First-principles data

K₂PuZrS₄ (P2/m, No. 10) was studied in r2SCAN, where its EFG V_zz (Zr) equals -2.48 ×10²¹ V/m², its EFG asymmetry parameter η at the Zr site equals 0.25, its abs(C_Q) for Zr equals 10.6 MHz and its highest ν_NQR(Zr) equals 3.13 MHz.
Within r2SCAN, Sc₃CuAl₃Sn₂ (P-62m, No. 189) is found to have an EFG V_zz (Sc) of -0.44 ×10²¹ V/m², an EFG asymmetry parameter η at the Sc site of 0.41, an abs(C_Q) for Sc of 2.35 MHz, a highest ν_NQR(Sc) of 0.495 MHz, an EFG V_zz (Cu) of -1.79 ×10²¹ V/m² and an EFG asymmetry parameter η at the Cu site of 0.00.
Within r2SCAN, Ti₅Sb₃P (P6₃/mcm, No. 193) is found to have an EFG V_zz (Sb) of 13.5 ×10²¹ V/m², an EFG asymmetry parameter η at the Sb site of 0.75, an abs(C_Q) for Sb of 177 MHz, a highest ν_NQR(Sb) of 48.8 MHz, an EFG V_zz (P) of 4.89 ×10²¹ V/m² and an EFG asymmetry parameter η at the P site of 0.00.
Ba₂Ag₃Au₄In (P-4m2, No. 115) was studied in r2SCAN, where its EFG V_zz (Ba) equals -2.26 ×10²¹ V/m², its EFG asymmetry parameter η at the Ba site equals 0.45, its abs(C_Q) for Ba equals 12.9 MHz, its highest ν_NQR(Ba) equals 6.65 MHz, its EFG V_zz (In) equals -3.80 ×10²¹ V/m² and its EFG asymmetry parameter η at the In site equals 0.00.
Within r²SCAN+rVV10, C₈H₁₀MnN₁₂ (P-1, No. 2) is found to have an EFG V_zz (Mn) of 2.33 ×10²¹ V/m², an EFG asymmetry parameter η at the Mn site of 0.72, an abs(C_Q) for Mn of 18.6 MHz and a highest ν_NQR(Mn) of 5.16 MHz.
Within r2SCAN, Ti₂FeIn (P4/mmm, No. 123) is found to have an EFG V_zz (In) of -5.03 ×10²¹ V/m², an EFG asymmetry parameter η at the In site of 0.00, an abs(C_Q) for In of 93.9 MHz and a highest ν_NQR(In) of 15.7 MHz.
NiInPuO₆ (P-31c, No. 163) was studied in r²SCAN+U, where its EFG V_zz (Ni) equals -1.02 ×10²¹ V/m², its EFG asymmetry parameter η at the Ni site equals 0.00, its abs(C_Q) for Ni equals 3.98 MHz, its highest ν_NQR(Ni) equals 1.99 MHz, its EFG V_zz (In) equals -0.59 ×10²¹ V/m² and its EFG asymmetry parameter η at the In site equals 0.00.
Within r2SCAN, Ir₂ZnB₂ (I4/mmm, No. 139) is found to have an EFG V_zz (Zn) of 1.05 ×10²¹ V/m², an EFG asymmetry parameter η at the Zn site of 0.00, an abs(C_Q) for Zn of 3.09 MHz, a highest ν_NQR(Zn) of 0.926 MHz, an EFG V_zz (B) of -1.21 ×10²¹ V/m² and an EFG asymmetry parameter η at the B site of 0.00.
Mg₄NiAg₂ (R-3m, No. 166) was studied in r2SCAN, where its EFG V_zz (Ag) equals -0.96 ×10²¹ V/m² and its EFG asymmetry parameter η at the Ag site equals 0.00.
Within r2SCAN, La₂Ag₄Ga₃Al (P-4m2, No. 115) is found to have an EFG V_zz (La) of 5.31 ×10²¹ V/m², an EFG asymmetry parameter η at the La site of 0.30, an abs(C_Q) for La of 26.5 MHz, a highest ν_NQR(La) of 5.62 MHz, an EFG V_zz (Al) of -1.76 ×10²¹ V/m² and an EFG asymmetry parameter η at the Al site of 0.00.
CeCoCd (Cmcm) was studied in r2SCAN, where its EFG V_zz (Co) equals -8.26 ×10²¹ V/m², its EFG asymmetry parameter η at the Co site equals 0.46, its abs(C_Q) for Co equals 83.8 MHz, its highest ν_NQR(Co) equals 17.6 MHz, its EFG V_zz (Cd) equals -11.0 ×10²¹ V/m² and its EFG asymmetry parameter η at the Cd site equals 0.05.
Within r2SCAN, Sr₄Ga₃Al (Pmm2, No. 25) is found to have an EFG V_zz (Al) of -1.33 ×10²¹ V/m², an EFG asymmetry parameter η at the Al site of 0.16, an abs(C_Q) for Al of 4.73 MHz and a highest ν_NQR(Al) of 1.41 MHz.
Within r²SCAN+U+rVV10, KPbCrCl6 (P312) is found to have an EFG V_zz (K) of -0.27 ×10²¹ V/m², an EFG asymmetry parameter η at the K site of 0.00, an abs(C_Q) for K of 0.390 MHz, a highest ν_NQR(K) of 0.195 MHz, an EFG V_zz (Pb) of 10.9 ×10²¹ V/m² and an EFG asymmetry parameter η at the Pb site of 0.01.
Within r²SCAN+rVV10, Sr₂PbCl₆ (P4₂/mnm, No. 136) is found to have an EFG V_zz (Sr) of 2.60 ×10²¹ V/m², an EFG asymmetry parameter η at the Sr site of 0.66, an abs(C_Q) for Sr of 19.1 MHz, a highest ν_NQR(Sr) of 3.08 MHz, an EFG V_zz (Pb) of 5.76 ×10²¹ V/m² and an EFG asymmetry parameter η at the Pb site of 0.64.
KTlCdF4 (I4mm) was studied in r2SCAN, where its EFG V_zz (K) equals -1.54 ×10²¹ V/m², its EFG asymmetry parameter η at the K site equals 0.00, its abs(C_Q) for K equals 2.24 MHz, its highest ν_NQR(K) equals 1.12 MHz, its EFG V_zz (Tl) equals -15.7 ×10²¹ V/m² and its EFG asymmetry parameter η at the Tl site equals 0.00.
fresnoite-type Na₂VO(P₂O₇) was studied in r²SCAN+U, where its EFG V_zz (Na) equals -0.78 ×10²¹ V/m², its EFG asymmetry parameter η at the Na site equals 0.49, its abs(C_Q) for Na equals 1.97 MHz, its highest ν_NQR(Na) equals 1.02 MHz, its EFG V_zz (V) equals 9.19 ×10²¹ V/m² and its EFG asymmetry parameter η at the V site equals 0.00.
Within r²SCAN+rVV10, CrGeOS (Amm2, No. 38) is found to have an EFG V_zz (S) of -2.25 ×10²¹ V/m², an EFG asymmetry parameter η at the S site of 0.97, an abs(C_Q) for S of 3.78 MHz and a highest ν_NQR(S) of 2.17 MHz.
SrLa₄Se₅ (C2/m, No. 12) was studied in r²SCAN+rVV10, where its EFG V_zz (Sr) equals 0.29 ×10²¹ V/m², its EFG asymmetry parameter η at the Sr site equals 0.98, its abs(C_Q) for Sr equals 2.16 MHz and its highest ν_NQR(Sr) equals 0.330 MHz.
Ba₃SrY₈Cu₄O₂₀ (Pm, No. 6) was studied in r²SCAN+U, where its EFG V_zz (Sr) equals 6.63 ×10²¹ V/m², its EFG asymmetry parameter η at the Sr site equals 0.61, its abs(C_Q) for Sr equals 48.9 MHz and its highest ν_NQR(Sr) equals 7.90 MHz.
C12H6N2O4Pb (Pmn21) was studied in r²SCAN+rVV10, where its EFG V_zz (Pb) equals 2.03 ×10²¹ V/m², its EFG asymmetry parameter η at the Pb site equals 0.31, its EFG V_zz (N) equals -8.12 ×10²¹ V/m², its EFG asymmetry parameter η at the N site equals 0.17, its abs(C_Q) for N equals 4.01 MHz and its highest ν_NQR(N) equals 3.18 MHz.
Sr₂Ni₂Cu (Immm, No. 71) was studied in r2SCAN, where its EFG V_zz (Sr) equals 4.13 ×10²¹ V/m², its EFG asymmetry parameter η at the Sr site equals 0.89, its abs(C_Q) for Sr equals 30.5 MHz, its highest ν_NQR(Sr) equals 4.74 MHz, its EFG V_zz (Ni) equals 3.61 ×10²¹ V/m² and its EFG asymmetry parameter η at the Ni site equals 0.04.
C17H14ClNO5 (P-1) was studied in r²SCAN+rVV10, where its EFG V_zz (N) equals -6.17 ×10²¹ V/m², its EFG asymmetry parameter η at the N site equals 0.24, its abs(C_Q) for N equals 3.05 MHz, its highest ν_NQR(N) equals 2.47 MHz, its EFG V_zz (Cl) equals 34.2 ×10²¹ V/m² and its EFG asymmetry parameter η at the Cl site equals 0.13.
Within r2SCAN, Ti2RuB2 (P4/mbm) is found to have an EFG V_zz (Ti) of -1.72 ×10²¹ V/m², an EFG asymmetry parameter η at the Ti site of 0.33, an abs(C_Q) for Ti of 10.3 MHz, a highest ν_NQR(Ti) of 2.18 MHz, an EFG V_zz (Ru) of 11.3 ×10²¹ V/m² and an EFG asymmetry parameter η at the Ru site of 0.00.
Sr2UZrO6 (P21/c) was studied in r²SCAN+U, where its EFG V_zz (Sr) equals -5.32 ×10²¹ V/m², its EFG asymmetry parameter η at the Sr site equals 0.13, its abs(C_Q) for Sr equals 39.3 MHz, its highest ν_NQR(Sr) equals 6.53 MHz, its EFG V_zz (Zr) equals 1.79 ×10²¹ V/m² and its EFG asymmetry parameter η at the Zr site equals 0.46.
HoPdGa₂ (Cmcm, No. 63) was studied in r2SCAN, where its EFG V_zz (Pd) equals -4.03 ×10²¹ V/m², its EFG asymmetry parameter η at the Pd site equals 0.88, its abs(C_Q) for Pd equals 64.2 MHz, its highest ν_NQR(Pd) equals 17.3 MHz, its EFG V_zz (Ga) equals 3.80 ×10²¹ V/m² and its EFG asymmetry parameter η at the Ga site equals 0.26.
Within r²SCAN+U, BiFePtO₆ (P-31c, No. 163) is found to have an EFG V_zz (O) of -13.4 ×10²¹ V/m², an EFG asymmetry parameter η at the O site of 0.75, an abs(C_Q) for O of 8.28 MHz and a highest ν_NQR(O) of 2.28 MHz.
Within r2SCAN, MgAg2Bi (P4/mmm) is found to have an EFG V_zz (Bi) of -34.7 ×10²¹ V/m², an EFG asymmetry parameter η at the Bi site of 0.00, an abs(C_Q) for Bi of 354 MHz and a highest ν_NQR(Bi) of 59.0 MHz.
CoS₂O₆F₂ (P-3, No. 147) was studied in r²SCAN+U+rVV10, where its EFG V_zz (F) equals 24.6 ×10²¹ V/m² and its EFG asymmetry parameter η at the F site equals 0.00.
Within r2SCAN, Ba2InTaO6 (Fm-3m) is found to have an EFG V_zz (Ba) of 0.00 ×10²¹ V/m², an EFG V_zz (In) of 0.00 ×10²¹ V/m², an EFG V_zz (Ta) of 0.00 ×10²¹ V/m², an EFG V_zz (O) of 3.67 ×10²¹ V/m², an EFG asymmetry parameter η at the O site of 0.00 and an abs(C_Q) for O of 2.27 MHz.
Within r²SCAN+rVV10, CsKSiTeSe₂ (P-1, No. 2) is found to have an EFG V_zz (Cs) of 3.52 ×10²¹ V/m², an EFG asymmetry parameter η at the Cs site of 0.91, an abs(C_Q) for Cs of 0.292 MHz, a highest ν_NQR(Cs) of 0.057 MHz, an EFG V_zz (K) of -1.11 ×10²¹ V/m² and an EFG asymmetry parameter η at the K site of 0.13.
Cr₂MnCo₅ (I4/mmm, No. 139) was studied in r2SCAN, where its EFG V_zz (Cr) equals -3.05 ×10²¹ V/m², its EFG asymmetry parameter η at the Cr site equals 0.00, its abs(C_Q) for Cr equals 11.1 MHz, its highest ν_NQR(Cr) equals 5.53 MHz, its EFG V_zz (Mn) equals 0.34 ×10²¹ V/m² and its EFG asymmetry parameter η at the Mn site equals 0.00.
Within r²SCAN+U, La₂MoO₅ (I4/m, No. 87) is found to have an EFG V_zz (La) of 7.64 ×10²¹ V/m², an EFG asymmetry parameter η at the La site of 0.21, an abs(C_Q) for La of 38.1 MHz, a highest ν_NQR(La) of 8.12 MHz, an EFG V_zz (Mo) of 21.9 ×10²¹ V/m² and an EFG asymmetry parameter η at the Mo site of 0.00.